{"compound": "Ta2Mo4C3", "space_group": "No. 12", "system": "C2/m order with 50% unlike pairs", "method": "r2SCAN", "lattice constant a [Å]": 10.86, "lattice constant b [Å]": 3.080, "lattice constant c [Å]": 7.131, "density [g/cm³]": 11.13, "mean distance to the nearest neighbour [Å]": 2.125, "β of the conventional cell [°]": 102.0}
{"compound": "MgCd3Po4", "space_group": "No. 215", "method": "PET-MAD-S 1.6+D3(BJ) (machine-learned potential)", "lowest optical phonon at the zone centre (negative if imaginary) [cm⁻¹]": 28.80}
{"compound": "MgLaYAl", "space_group": "No. 129", "method": "revTPSS", "density of states within about 0.4 eV of the Fermi level [states/eV per atom]": 0.802}
{"compound": "D019 WCo3", "space_group": "No. 194", "system": "+1.6% biaxial strain in the (10-10) plane, other dimensions held", "method": "PBEsol", "magnetic moment [μB per atom]": 0.2}
{"compound": "WTaSiGe3", "space_group": "C2", "system": "on the lattice of WHfSiGe3", "method": "r2SCAN", "mean distance to the nearest neighbour [Å]": 2.584, "mean distance from the Ta site to its 14 nearest neighbours [Å]": 2.965}
{"compound": "MnFe3B4", "space_group": "No. 12", "method": "HSE06", "magnetic moment [μB per atom]": 1.2}
{"compound": "Co3Al2", "space_group": "No. 123", "system": "+1.5% biaxial strain in the (001) plane", "method": "LDA (VWN)", "magnetic moment [μB per atom]": 0.4}
{"compound": "MnCo2PdNi4", "space_group": "No. 115", "method": "PBEsol", "density [g/cm³]": 9.542, "mean distance to the nearest neighbour [Å]": 2.486, "lattice constant a [Å]": 3.546, "lattice constant c [Å]": 7.114, "mean distance from the Mn site to its 12 nearest neighbours [Å]": 2.491}